{"formula": "CaI2", "sg": "Pnma", "xc": "DFT-PBEsol", "bulk modulus [GPa]": 12}
{"formula": "TiNbPd4", "sg": "C2/m", "case": "on the lattice of TiVPd4", "xc": "DFT-PBEsol", "bulk modulus [GPa]": 258}
{"formula": "hcp Cu", "xc": "optB88-vdW", "bulk modulus [GPa]": 152, "experimental value": "Cu (Fm-3m): bulk modulus 138 GPa (293 K, 99.9% purity)"}
{"formula": "bismuth scandium oxide BiSc3O6", "sg": "R-3", "xc": "MACE-MPA-0 (machine-learned potential)", "bulk modulus [GPa]": 126}